A Zn atom (bonded to 4 O; 3.05 Å from the defect) at an O vacancy (charge 0; the missing O was bonded to 4 Zn; nearest metals Zn at 1.7 Å, Zn at 1.8 Å, Zn at 2.0 Å, Zn at 3.1 Å and Zn at 3.3 Å) in amorphous Ga-Zn oxide (Ga:Zn = 1:2) was studied in LAK on r2SCAN geometries (remark: such values missed their lab check; a learned potential made the glass), where its quadrupole coupling C_Q of ⁶⁷Zn equals 18.8 MHz.

Within LAK on r2SCAN geometries, a Zn atom (bonded to 4 O; 3.68 Å from the defect) at an O vacancy holding one H (charge -1; as H on metal; the missing O was bonded to 4 Zn; nearest metals Zn at 1.9 Å, Zn at 1.9 Å, Zn at 2.0 Å, Zn at 2.5 Å and In at 3.0 Å) in amorphous InZnO_x (In/Zn = 1/5) (remark: such values missed their lab check; a learned potential made the glass; it may ionize in a larger cell; metals trap two of the electrons, and in HSE06 such forms are almost never as stable as charge +1; the sign means little, as η is near 1) is found to have a quadrupole coupling C_Q of ⁶⁷Zn of -16.4 MHz.

Within HSE06 on r2SCAN geometries, a Zn atom (bonded to 3 O; to 4 O without the defect; 2.53 Å from the defect) at an O vacancy (charge +2; the missing O was bonded to 1 Ga and 3 Zn; nearest metals Zn at 2.3 Å, Zn at 2.4 Å, Zn at 2.5 Å, Ga at 3.1 Å and Zn at 3.4 Å) in amorphous GaZnO_x (Ga/Zn = 1/5) (remark: such values missed their lab check; a learned potential made the glass; includes a lasting rearrangement of the glass) is found to have a quadrupole coupling C_Q of ⁶⁷Zn of 59.9 MHz.

Within r²SCAN, a Zn atom (bonded to 4 O; 3.24 Å from the defect) at an O vacancy (charge +2; the missing O was bonded to 2 In and 2 Zn; nearest metals Zn at 2.2 Å, In at 2.5 Å, In at 2.6 Å, Zn at 2.7 Å and Zn at 3.1 Å) in amorphous InZnO_x (In/Zn = 1/2) (remark: such values missed their lab check; a learned potential made the glass) is found to have a quadrupole coupling C_Q of ⁶⁷Zn of -11.3 MHz and a field-gradient asymmetry η of 0.75.